First-principles data

| crystal | case | theory | isotropic HFCC for ¹³C [MHz] | axial component b of the carbon-13 hyperfine tensor (A∥ = a + 2b) [MHz] | N↑ − N↓ in the atom's Voronoi cell [electrons] | s-orbital spin population in the atom's PAW sphere [electrons] | net p-electron spin within the atom's projector augmented-wave sphere [electrons] |
|---|---|---|---|---|---|---|---|
| diamond (C) | Tc(C) defect, charge +1, spin 1, about Td symmetry, nucleus: C with 3 C at 1.51 Å and 1 Tc at 1.84 Å, 1.84 Å from the atom with the most spin, mean of 4 alike | HSE06 | -14.3 | -0.18 | 0.015 | -0.005 | -0.025 |